- CO<sub>2</sub>* → CO* + O* on Ir(211) precovered with 9.1 O/nm², A = 1.09 nm²: harmonic transition-state theory on RPBE//rev-vdW-DF2 (remark: the layer has a lower arrangement that the search missed; the layer rearranges into a higher form than its reference, and a lower one may exist; the search may have missed a lower arrangement of the layer) log10 of the reactive uptake coefficient at 300 °C, excluding site blocking by the layer -23.3
- sphalerite (ZnS), In dopant on a Zn site: DD-RSH-CAM d<sub>min</sub>(In–S), q = +1 2.43 Å, magnitude of the In displacement from its lattice site for defect charge +1 0.02 Å, d<sub>min</sub>(In–S), q = 0 2.54 Å, magnitude of the In displacement from its lattice site for defect charge 0 0.43 Å, d<sub>min</sub>(In–S), q = -1 2.61 Å, magnitude of the In displacement from its lattice site for defect charge -1 1.05 Å
- aqueous hydrolysis of the Si-O bond of the silicon cluster model Si(SiH<sub>3</sub>)<sub>3</sub>-OH, extra explicit H2O: 3, medium: pure water, path: associative, not the lowest found: LC-ωPBE-D3(BJ)/SMD//B3LYP-D4 (remark: this method missed its lab check) largest free energy barrier at 25 °C measured from the reactants or any preceding minimum 107.3 kJ/mol
- hexagonal Hf in P6<sub>3</sub>/mmc, no. 194, Cl at a vacancy trap site, nearest neighbors of Cl: 5 Hf: r2SCAN meta-GGA nearest Cl–Hf separation 2.47 Å, Cl–vacancy distance (vacancy on the nearest ideal Hf site) 1.69 Å
- the gas-phase dissociative ionization e⁻ + AsMe2(NEtMe) → AsMe2⁺ + NEtMe + 2 e⁻: PBE0-D3(BJ)//ωB97X-D3(BJ) (remark: not checked against measurements) thermodynamic threshold energy at 0 K 10.13 eV
- SiH<sub>3</sub>SiH<sub>2</sub>SiH<sub>2</sub> adsorbed on the Co/Si-terminated (100) surface of CoSi precovered with 1.3 iPr-amd per nm², 1.56 nm² cell, iPr-amd: N,N'-diisopropylacetamidinate: rev-vdW-DF2 (remark: this method missed its lab check on clean surfaces; an adsorbate has partly split; an adsorbed state may be short-lived; the clean surface was searched harder than the layer; the clean surface's cell may differ in width) ΔΔE_ads vs. clean surface (positive = weaker binding) 0.66 eV
- zinc-blende InP in F-43m, Be on In's site next to N on P's site, charge +2, Cs symmetry, local vibrational mode: the 9th highest of 9 found about its light atoms, in a phonon gap: r2SCAN meta-GGA proportion of the vibrational mode's kinetic energy localised on the beryllium of the defect 0.03, displacement angle θ relative to ⟨110⟩ (defect N) 1 deg
- TiN(111)(N-terminated)/Hf<sub>0.5</sub>Zr<sub>0.5</sub>O<sub>2</sub>(001)/TiN(111)(N-terminated) supercell in short circuit, with Hf<sub>0.5</sub>Zr<sub>0.5</sub>O<sub>2</sub> in the monoclinic P21/c phase, 8 cation planes thick, ordered alloy, clamped to the polar phase's lattice, twofold axis a along the polar phase's long axis, rock-salt TiN strained to fit the film, abrupt single-domain model: PBEsol on r²SCAN+rVV10 geometries (remark: the same calculation in HSE06 missed its lab check; an electrode reconstructed) mean electron SBH of the two contacts 1.64 eV, hole injection barrier averaged over the top and bottom electrodes 2.13 eV
- cubic GaP, Ga vacancy, spin state with total moment 3 μB for defect charge 0 and 2 μB for defect charge -1: HISS (remark: the spin is unsure) mass-weighted structural difference ΔQ = (Σ m<sub>i</sub> ΔR_i²)^½ between charge states 0 and -1 3.39 amu^½ Å, maximum ionic displacement between the 0 and -1 charge states 0.25 Å
- SiBrCl<sub>3</sub>* → SiCl<sub>3</sub>* + Br* on Si-terminated ZrSi<sub>2</sub>(021) (c < a < b): r²SCAN+rVV10//rev-vdW-DF2 (remark: not checked against measurements) reaction energy with each species adsorbed separately -1.93 eV
- non-crystalline HfO<sub>2</sub> with 6.7 surface OH per nm², reaction O-H* + ZnEt2 → O-ZnEt* + C2H6 (first ligand exchange), surface supercell of 1.19 nm²: ωB97M-V//r²SCAN+rVV10 (remark: r2SCAN+rVV10 missed its lab check on barriers; one patch of a glass that a learned potential made) energy barrier measured from the adsorbed state 0.83 eV, transition-state energy relative to the separated reactants -0.26 eV, activation energy of the reverse reaction starting from the adsorbed products 1.96 eV, overall activation energy, largest rise from any state to a later one, with desorption included 0.83 eV
- H-covered Ge(111), neutral Pb atom on Ge's site, 1.25 nm² cell: r²SCAN+rVV10 avg. Pb-host bond length (top atomic layer) 2.63 Å, bond length averaged over all bonds from a second-atomic-layer Pb atom to the host lattice 2.64 Å, d<sub>mean</sub> of the Pb–host bonds, Pb in the 3rd atomic layer 2.65 Å, ⟨d(Pb–host)⟩, layer 4 2.63 Å, mean length of the Pb atom's bonds to the host (in the eighth atomic layer) 2.62 Å
- cyclo[CH(O)CHCHCHCH]* → C5H5* + O* on the Cu(111) surface: harmonic transition-state theory on RPBE//rev-vdW-DF2 decadic logarithm of the forward rate coefficient in s⁻¹ at 200 °C 9.9, decadic logarithm of the forward rate coefficient in s⁻¹ at 300 °C 10.5, decadic logarithm of the forward rate coefficient in s⁻¹ at 400 °C 11.0, lg(k<sub>rev</sub>/s⁻¹) at 300 °C, site-normalised, unit coverages 4.5
- zircon-type HfSiO<sub>4</sub>, Ni dopant on a Hf site, charge -2, spin 1, about C2v symmetry, nucleus: Ni with 6 O at 2.07 to 2.20 Å, part of the defect and with the most spin: HSE06 hybrid DFT (remark: transition-metal guests' couplings missed their lab check; much of the isotropic part may be the PAW potential's error; the orbital term is left out, and may be large) ⁶¹Ni isotropic hyperfine coupling constant a<sub>iso</sub> 70.6 MHz
- Si–O bond scission in aqueous SiF<sub>3</sub>-OSi(OH)F<sub>2</sub>, a molecular model of SiO<sub>2</sub>, by H2O with the aid of H<sub>3</sub>PO<sub>4</sub>, with 3 extra explicit water molecules and 1 M etchant, via an associative route: ωB97M-V/SMD//B3LYP-D4 (remark: this method missed its lab check; no saddle was found, so a constrained structure stands in for it) ΔG‡(TS1) vs. separated reactants (Si–O formation, 25 °C) 19.1 kJ/mol
- amorphous InZnO_x (In/Zn = 1/2), Zn atom (bonded to 4 O; 2.87 Å from the defect) at an O vacancy (charge +2; the missing O was bonded to 1 In and 3 Zn; nearest metals Zn at 2.5 Å, In at 2.8 Å, Zn at 2.9 Å, Zn at 3.0 Å and Zn at 3.1 Å): r2SCAN meta-GGA (remark: such values missed their lab check; a learned potential made the glass) C_Q (e²qQ/h) of ⁶⁷Zn 31.9 MHz, asymmetry parameter η of the electric field gradient tensor 0.48
- α-Al<sub>2</sub>O<sub>3</sub> (0001) (hydroxylated, bridging OH: 15.3 nm⁻²), C atom (in C4H10O2Sb; bonded to 2 H, O and C; one of 2 alike) of the adsorbed product of the step O-H* + Sb(OEt)3 → O-Sb(OEt)2* + EtOH, adsorbed at an areal density of 0.73/nm²: r²SCAN on r²SCAN+rVV10 geometries (remark: the product may have lower forms; less sure, as electrons probably drifted into a level that the hole pulls down) Q<sub>Bader</sub> of C (final state, incl. core-hole charge) -0.56 e, Bader electrons gained by the adsorbate upon core-hole creation (overestimates the charge transfer) 0.13
- one zinc atom incorporated on the titanium sublattice of Ti<sub>5</sub>Si<sub>3</sub> at 5.1 Å below the Si/Ti-terminated (0001) face: rev-vdW-DF2 Zn height above the topmost atoms of the clean surface -5.13 Å, shift of Zn from its lattice site 0.16 Å, Zn–Si NN distance 2.59 Å, Zn–Ti NN distance 3.03 Å, AIM atomic charge q_Zn -0.12 e, largest atomic displacement in the host lattice 0.17 Å
- Zr diffusing along the Σ11 (113)[1-10] STGB of fcc Al: DFT (PBEsol) (remark: the same calculation in r2SCAN missed its lab check) ΔE<sub>seg</sub> (reference: most stable solute site in bulk Al, negative = segregation favored) -0.34 eV
- a 6-layer stack of WSe2 in AbA BcB CaC BcB AbA BcB stacking, sites lettered from the bottom, anions in capitals: r²SCAN+rVV10 (remark: not checked against measurements) interlayer binding energy E<sub>b</sub> per interface 21.92 meV Å⁻²
- cubic Ta in Im-3m, no. 229, Y impurity: RPBE on r²SCAN geometries (remark: the same calculation in r2SCAN missed its lab check on differences between solutes; may not be converged with the cell's size; this route is in doubt) equilibrium E<sub>a</sub> for diffusion via vacancies, from the ground-state site 2.86 eV
- clean (110) surface of GaAs, C atom (bonded to 3 H and Si; one of 3 alike) of intact adsorbed SiMe3(NMe2), adsorbed at an areal density of 0.74/nm²: HSE06 ΔSCF on r²SCAN+rVV10 geometries (remark: not checked against measurements) shift in carbon 1s binding energy from its value for C bonded to 3 H and one Si in N,N-dimethyltrimethylsilylamine vapour -0.11 eV
- polar orthorhombic (Pca21) Hf0.5Zr0.5O2 with Sr on 6.25% of the cation sites and compensating vacancies on 3.12% of the O sites, clamped to the polar phase's (111) plane at -2% biaxial strain, in its own lowest orientation, one quasi-random Hf15Zr15Sr2O62 cell: DFT (PBEsol) (remark: not checked against measurements) pseudocubic lattice parameter, shortest axis 5.020 Å, intermediate edge length of the pseudocubic cell 5.088 Å, longest pseudocubic lattice parameter 5.224 Å
- amorphous In-Ga-Zn oxide (In:Ga:Zn = 1:2:1), O atom (neighbours Ga at 1.80 Å (which has 4 O), Zn at 1.91 Å (4 O), Ga at 1.97 Å (4 O); 2.47 Å from the defect) at interstitial H (charge -1; as H on metal; nearest metals Ga at 1.6 Å, Zn at 2.1 Å, In at 2.8 Å, Zn at 3.0 Å and Zn at 3.2 Å): r2SCAN meta-GGA (remark: not checked against measurements; a learned potential made the glass; usually not the lowest form at this charge; without the cell's charged background, about 0.2 eV higher per unit of positive charge; with the core hole its sign may differ) initial-state contribution to the O 1s binding energy shift from the average over O atoms in the defect-free film -0.24 eV, ΔE<sub>B</sub>(O 1s, initial state) with respect to the same site in the defect-free cell -0.65 eV
- intragranular diffusion of Ru in bulk Rh: DFT (PBEsol) (remark: the same calculation in r2SCAN missed its lab check; not relaxed in its magnetic state) E<sub>m</sub> of the Ru–vacancy complex on Rh sites 2.40 eV
- the reaction Al(N(CH3)2)2(acac)* → Al(N(CH3)2)(acac)* + N(CH3)2* on Al/Ru-terminated RuAl(110), acac: acetylacetonate: harmonic transition-state theory on optB88-vdW//rev-vdW-DF2 (remark: the same calculation in rev-vdW-DF2 missed its lab check on barriers) decadic logarithm of the forward rate coefficient in s⁻¹ at 200 °C 4.2, decadic logarithm of the forward rate coefficient in s⁻¹ at 300 °C 5.8, decadic logarithm of the forward rate coefficient in s⁻¹ at 400 °C 7.0, lg(k<sub>rev</sub>/s⁻¹) at 300 °C, site-normalised, unit coverages 4.0, common logarithm of the reaction probability per molecule striking the surface from the gas at 300 °C 0.0
- dipolar dissociation (DD) channel e⁻ + SnCl<sub>4</sub>(NH<sub>3</sub>) → Cl⁻ + [SnCl<sub>3</sub>(NH<sub>3</sub>)]⁺ + e⁻ (gas phase): CCSD(T)//ωB97X-D3(BJ) (remark: not checked against measurements) thermodynamic threshold energy at 0 K 6.87 eV
- R-type MoSi<sub>2</sub>N<sub>4</sub> bilayer with AbBcBbA BcCaCcB stacking, under 1 GPa of vertical compressive stress, atomic planes lettered upward, capitals mark anions: DFT-LDA (remark: not checked against measurements) vertical separation between the closest atomic planes of neighboring layers 2.881 Å, electrostatic potential offset between vacuum plateaus (top minus bottom) 178.4 mV, rigid-layer shear (C) mode frequency 19.8 cm-1, layer-breathing mode (LBM) frequency for rigid layers 35.1 cm-1, average electrostatic potential at the top-layer atoms relative to the bottom-layer atoms 173.4 mV
- decomposition of surface-bound TiF<sub>4</sub> to surface-bound TiF<sub>3</sub> and F on Al-terminated Al<sub>3</sub>Ti(110) bearing an F precoverage of 15.0 per nm², A = 1.4 nm²: RPBE//rev-vdW-DF2 (remark: the surface itself rearranges; an adsorbed state may be short-lived; the layer has a lower arrangement that the search missed; the layer rearranges into a higher form than its reference, and a lower one may exist; may include a further rebuilding of the surface; a lower path, on which other bonds change too, may exist; only an estimate, as no saddle converged; the reactant is unbound in this method, so this means little) forward barrier E<sub>a</sub>,fwd, referenced to the adsorbed reactant 3.33 eV
- amorphous InZnO_x (In/Zn = 2/1), O atom (bonded to 4 In; 3.06 Å from the defect) at an O vacancy holding two H (charge +2; as one H on metal and a hydroxyl; the missing O was bonded to 3 In and 1 Zn; nearest metals In at 2.1 Å, In at 2.1 Å, In at 2.6 Å, Zn at 2.9 Å and In at 3.2 Å): HSE06 on r²SCAN geometries (remark: such values missed their lab check; a learned potential made the glass; the sign means little, as η is near 1) C_Q(¹⁷O) 2.17 MHz
- amorphous In-Ga-Zn oxide (In:Ga:Zn = 10:1:1), O atom (neighbours In at 2.16 Å (which has 5 O), In at 2.18 Å (5 O), Zn at 2.22 Å (5 O), In at 2.29 Å (6 O); 2.15 Å from the defect) at an O vacancy (charge +2; the missing O was bonded to 2 In and 1 Zn; nearest metals Zn at 1.7 Å, In at 2.5 Å, In at 2.6 Å, In at 3.4 Å and In at 3.5 Å): LAK with a full core hole on r²SCAN geometries (remark: such values missed their lab check; a learned potential made the glass) change in oxygen K-edge X-ray absorption onset energy from that of the same atom without the defect -0.04 eV, defect-induced shift of the same atom's O K-edge absorption centroid -0.14 eV
- otherwise H-covered Si(110), band of the twist of SiH2 bonded to Cl and Si (one mode per cell) at the reacting site before the step SiH2Cl* → SiH* + HCl(g) (at two bonded surface atoms (Si-SiH2Cl and Si-H)), 1.3 nm² cell: rev-vdW-DF2 (remark: not checked against measurements) infrared intensity I<sub>⊥</sub> (per cell, field perpendicular to the surface plane) 0.0 km/mol